Calculated properties

Si hopping along Si⁰-Si³⁺-O at a Si(110)/SiO2 interface, model D (entry 18: Si-Si 2.36 Å, Si-O-Si 129°) by PET-MAD (a learned potential) => reaction energy of the hop 0.543 eV, migration barrier height ΔE_m 1.21 eV
B migration along the Si⁰–Si²⁺–O path at a rough Si(001)/SiO2 interface (entry 55, Si–Si bond length 2.44 Å, Si–O–Si bond angle 160°) by PET-MAD (a learned potential) => reaction energy of the hop 0.0475 eV, migration barrier height ΔE_m 0.707 eV